Calculated properties

| Formula | Case | Method | Remark | Result |
|---|---|---|---|---|
| S adsorbed on clean Al(111), coverage 7.3 nm⁻² | reaction H2S(g) → S(surface) + H2(g), 0.83 nm² slab cell | rev-vdW-DF2//r2SCAN+rVV10 | r2SCAN+rVV10 missed its lab check; a rebuilt layer, which a real surface needn't reach | coverage-averaged reaction energy, 0 → this coverage -1.73 eV |
| hydroxylated m-HfO$_2$($\bar{1}$11) (2.3 terminal and 2.3 bridging OH nm⁻²) after exchange of 3.1 OH nm⁻² for F | reaction OH(surface) + HF(g) → F(surface) + H2O(g), 1.31 nm² slab cell | rev-vdW-DF2//r2SCAN+rVV10 | not checked against measurements | coverage-averaged reaction energy, 0 → this coverage -0.43 eV; mean differential reaction energy over the coverage step from 1.5 per nm² to this coverage -0.34 eV |
| (111)-oriented bixbyite In$_2$O$_3$ with 6.8 oxygen atoms per nm² of its clean surface exchanged for fluorine at 2 F per O | reaction O(surface) + 2 HF(g) → 2 F(surface) + H2O(g), 1.78 nm² slab cell | HSE06//r2SCAN+rVV10 | not checked against measurements; a rebuilt layer, which a real surface needn't reach | coverage-averaged reaction energy, 0 → this coverage -1.37 eV; mean differential reaction energy over the coverage step from 5.1 per nm² to this coverage -1.22 eV |
| HCl-covered Si(111):H (one H atop each top-layer Si atom, 5.2 adsorbed HCl per nm²) | reaction HCl(g) → HCl(surface, split or whole), 1.15 nm² slab cell | rev-vdW-DF2//r2SCAN+rVV10 | r2SCAN+rVV10 missed its lab check on metals; a rebuilt layer, which a real surface needn't reach | coverage-averaged reaction energy, 0 → this coverage -0.66 eV; mean differential reaction energy over the coverage step from 3.5 per nm² to this coverage -0.69 eV |
| initially bare Ir(111), after adsorbing 5.2 I per nm² | reaction 1/2 I2(g) → I(surface), 0.76 nm² cell | RPBE//r2SCAN+rVV10 | r2SCAN+rVV10 missed its lab check | coverage-averaged reaction energy, 0 → this coverage -1.15 eV; mean differential reaction energy over the coverage step from 3.9 per nm² to this coverage -0.99 eV |
| 2D MoS$_2$ (one monolayer thick) after uptake of 0.7 O atoms per nm² | reaction H2O(g) → O(surface) + H2(g), 1.40 nm² slab cell | HSE06//r2SCAN+rVV10 | not checked against measurements | coverage-averaged reaction energy, 0 → this coverage 2.28 eV |
| Br adsorbed on clean Ag(100), coverage 0.8 nm⁻² | reaction HBr(g) → Br(surface) + 1/2 H2(g), 1.33 nm² slab cell | r2SCAN+rVV10 | this method missed its lab check | coverage-averaged reaction energy, 0 → this coverage -1.57 eV |
| Ge(111), with one H on each top Ge atom, after replacing 7.2 H per nm² by I | reaction H(surface) + 1/2 I2(g) → I(surface) + 1/2 H2(g), 1.25 nm² cell | HSE06//r2SCAN+rVV10 | r2SCAN+rVV10 missed its lab check on metals | coverage-averaged reaction energy, 0 → this coverage -0.59 eV |
| rearranged bare (010) surface of β-Ga$_2$O$_3$ after chlorine replaces 0.7 oxygen atoms per square nanometer in a ratio of 2 Cl to one O | reaction O(surface) + Cl2(g) → 2 Cl(surface) + 1/2 O2(g), 1.37 nm² slab cell | HSE06//r2SCAN+rVV10 | not checked against measurements; a rebuilt layer, which a real surface needn't reach | coverage-averaged reaction energy, 0 → this coverage -2.12 eV |
| initially bare Ru(0001), after adsorbing 5.3 N per nm² | reaction NH3(g) → N(surface) + 3/2 H2(g), 0.76 nm² cell | RPBE//r2SCAN+rVV10 | r2SCAN+rVV10 missed its lab check | coverage-averaged reaction energy, 0 → this coverage 0.35 eV |
| O adsorbed on clean Cu(110), coverage 22.3 nm⁻² | reaction H2O(g) → O(surface) + H2(g), 0.72 nm² slab cell | RPBE//r2SCAN+rVV10 | r2SCAN+rVV10 missed its lab check; a rebuilt layer, which a real surface needn't reach; r2SCAN+rVV10's magnetism here may be an artefact | coverage-averaged reaction energy, 0 → this coverage 1.41 eV |
| RuAl(110) slab, initially bare, with Cl surface coverage of 1.0 atoms per square nanometre | reaction HCl(g) → Cl(surface) + 1/2 H2(g), 1.00 nm² slab cell | r2SCAN+rVV10 | this method missed its lab check; r2SCAN+rVV10's magnetism here may be an artefact | coverage-averaged reaction energy, 0 → this coverage -1.52 eV |
| hydroxylated low-cristobalite SiO$_2$(101) with 4.9 non-geminal silanols per nm², after 0.6 HF per nm² have adsorbed | reaction HF(g) → HF(surface, split or whole), 1.63 nm² slab cell | RPBE//r2SCAN+rVV10 | not checked against measurements | coverage-averaged reaction energy, 0 → this coverage -0.80 eV |
| hydroxylated m-ZrO$_2$($\bar{1}$11) (4.5 bridging OH/nm²) after adsorption of 6.0 HCl/nm² | reaction HCl(g) → HCl(surface, split or whole), 1.33 nm² slab cell | rev-vdW-DF2//r2SCAN+rVV10 | not checked against measurements; a rebuilt layer, which a real surface needn't reach | coverage-averaged reaction energy, 0 → this coverage -1.17 eV; mean differential reaction energy over the coverage step from 4.5 per nm² to this coverage -0.44 eV |
| 4H-SiC(0001), with one H on each top Si atom, after adsorbing 8.1 H per nm² | reaction H(g) → H(surface), 0.98 nm² slab cell | rev-vdW-DF2//r2SCAN+rVV10 | r2SCAN+rVV10 missed its lab check on metals; a rebuilt layer, which a real surface needn't reach; on the hexagonally stacked one of this polytype's two terraces | coverage-averaged reaction energy, 0 → this coverage -2.27 eV |
| InGaZnO$_4$ (amorphous, initially bare) after HBr adsorption to a surface coverage of 6.0 per square nanometer | reaction HBr(g) → HBr(surface, split or whole), 1.16 nm² slab cell | HSE06//r2SCAN+rVV10 | not checked against measurements; a rebuilt layer, which a real surface needn't reach; one patch of a glass that a learned potential made | coverage-averaged reaction energy, 0 → this coverage -1.79 eV; mean differential reaction energy over the coverage step from 3.4 per nm² to this coverage -1.19 eV |
| hydroxylated anatase TiO2(001), with 4.7 terminal OH per nm², after replacing 3.1 OH per nm² by F | reaction OH(surface) + 1/2 F2(g) → F(surface) + 1/2 O2(g) + 1/2 H2(g), 1.28 nm² cell | RPBE//r2SCAN+rVV10 | not checked against measurements; a rebuilt layer, which a real surface needn't reach | coverage-averaged reaction energy, 0 → this coverage -0.85 eV |
| initially bare NiAl(110), after adsorbing 17.3 O per nm² | reaction H2O(g) → O(surface) + H2(g), 0.92 nm² cell | rev-vdW-DF2//r2SCAN+rVV10 | r2SCAN+rVV10 missed its lab check; a rebuilt layer, which a real surface needn't reach; r2SCAN+rVV10's magnetism here may be an artefact | coverage-averaged reaction energy, 0 → this coverage -1.64 eV |
| rearranged form of hydroxylated hexagonal La2O3(0001), with OH, after replacing 7.5 OH per nm² by Cl | reaction OH(surface) + HCl(g) → Cl(surface) + H2O(g), 1.20 nm² cell | RPBE//r2SCAN+rVV10 | not checked against measurements; a rebuilt layer, which a real surface needn't reach | coverage-averaged reaction energy, 0 → this coverage -0.62 eV; mean differential reaction energy over the coverage step from 5.0 per nm² to this coverage -0.21 eV |
| chlorine-modified NiSi(010) (initially bare, 0.9 adsorbed Cl/nm², Pnma indexing with b as the smallest lattice constant) | reaction Cl(g) → Cl(surface), 1.13 nm² slab cell | r2SCAN+rVV10 | not checked against measurements; the starting surface has a lower form | coverage-averaged reaction energy, 0 → this coverage -3.91 eV |
| O/diamond(100), coverage 1.0 O nm⁻², adsorbed on the clean 2×1 reconstruction with symmetric dimers | reaction H2O(g) → O(surface) + H2(g), 1.01 nm² slab cell | rev-vdW-DF2//r2SCAN+rVV10 | r2SCAN+rVV10 missed its lab check on metals; r2SCAN+rVV10's magnetism here may be an artefact | coverage-averaged reaction energy, 0 → this coverage 0.22 eV |
| TiN(111), with a full layer of O in the places of the next N, after adsorbing 19.4 F per nm² | reaction F(g) → F(surface), 0.93 nm² slab cell | r2SCAN+rVV10 | not checked against measurements; a rebuilt layer, which a real surface needn't reach | coverage-averaged reaction energy, 0 → this coverage -4.47 eV |
| Cl adsorbed on clean Ni(111), coverage 19.2 nm⁻² | reaction HCl(g) → Cl(surface) + 1/2 H2(g), 0.62 nm² slab cell | RPBE//r2SCAN+rVV10 | r2SCAN+rVV10 missed its lab check; a lower structure may exist; a rebuilt layer, which a real surface needn't reach; its electronic state is in doubt | coverage-averaged reaction energy, 0 → this coverage 0.09 eV |
| Cl adsorbed on clean Pd(110), coverage 2.3 nm⁻² | reaction Cl(g) → Cl(surface), 0.86 nm² slab cell | r2SCAN+rVV10 | this method missed its lab check; its electronic state is in doubt; r2SCAN+rVV10's magnetism here may be an artefact | coverage-averaged reaction energy, 0 → this coverage -3.50 eV |